HSE06 run on tetragonal (P42/nmc) HfO2 with Mo on 6.25% of the cation sites and compensating vacancies on 3.12% of the cation sites, stress-free, one quasi-random Hf29Mo2O64 cell (remark: not checked against measurements; the tetragonal cell is distorted, and is tetragonal only on average) finished: smallest pseudocubic lattice constant = 5.056 Å, length of the middle pseudocubic axis = 5.085 Å, longest pseudocubic lattice parameter = 5.219 Å
LDA run on tetragonal (P42/nmc) ZrO2:Ca with Ca at a cation-site fraction of 3.12% and compensating V_O at an O-site fraction of 1.56%, clamped to the polar phase's (001) plane at -1% biaxial strain, in its own lowest orientation, one quasi-random Zr31CaO63 cell (remark: not checked against measurements) finished: smallest pseudocubic lattice constant = 4.970 Å, length of the middle pseudocubic axis = 5.050 Å, longest pseudocubic lattice parameter = 5.162 Å
r2SCAN run on tetragonal P42/nmc ZrO2 with Ga and Nb substituting 12.5% and 12.5% of the cations, respectively, stress-free, one quasi-random Zr24Ga4Nb4O64 cell (remark: not checked against measurements; the tetragonal cell is distorted, and is tetragonal only on average) finished: smallest pseudocubic lattice constant = 5.043 Å, length of the middle pseudocubic axis = 5.050 Å, longest pseudocubic lattice parameter = 5.309 Å
r²SCAN+rVV10 run on tetragonal (P42/nmc) HfO2 with Ca on 3.12% of the cation sites and compensating vacancies on 1.56% of the O sites, clamped to the polar phase's (111) plane at -1% biaxial strain, in its own lowest orientation, one quasi-random Hf31CaO63 cell (remark: not checked against measurements; the tetragonal cell is distorted, and is tetragonal only on average) finished: smallest pseudocubic lattice constant = 5.063 Å, length of the middle pseudocubic axis = 5.064 Å, longest pseudocubic lattice parameter = 5.160 Å
LDA run on monoclinic P21/c HfO2, clamped to the polar phase's (011) plane at +2% biaxial strain, in its own lowest orientation (remark: not checked against measurements) finished: smallest pseudocubic lattice constant = 4.853 Å, length of the middle pseudocubic axis = 4.963 Å, longest pseudocubic lattice parameter = 5.286 Å
HSE06 run on monoclinic (P21/c) Hf0.5Zr0.5O2 with La on 3.12% of the cation sites, Al on 3.12% of the cation sites and compensating vacancies on 1.56% of the O sites, stress-free, one quasi-random Hf15Zr15LaAlO63 cell (remark: not checked against measurements) finished: smallest pseudocubic lattice constant = 5.141 Å, length of the middle pseudocubic axis = 5.176 Å, longest pseudocubic lattice parameter = 5.323 Å
PBEsol run on Mg-doped polar orthorhombic Hf0.5Zr0.5O2 (Pca2₁) with Mg on 3.12% of cation sites and charge-compensating vacancies on 1.56% of O sites, clamped to the polar phase's (111) plane at +1% biaxial strain, in its own lowest orientation, one quasi-random Zr16Hf15MgO63 cell (remark: not checked against measurements) finished: smallest pseudocubic lattice constant = 5.059 Å, length of the middle pseudocubic axis = 5.080 Å, longest pseudocubic lattice parameter = 5.258 Å
LDA run on tetragonal P42/nmc ZrO2 with Y and Ta substituting 12.5% and 12.5% of the cations, respectively, stress-free, one quasi-random Zr24Y4Ta4O64 cell (remark: not checked against measurements) finished: smallest pseudocubic lattice constant = 5.057 Å, length of the middle pseudocubic axis = 5.073 Å, longest pseudocubic lattice parameter = 5.113 Å